Computed values

At the PBEsol level, the (100) surface of NiNbO4 (I41md) (9.8 Å film) shows a mean nearest-neighbour distance of 1.883 angstrom, a film thickness t from the outermost nuclear positions of 9.028 angstrom and a smallest interatomic separation of 1.830 angstrom.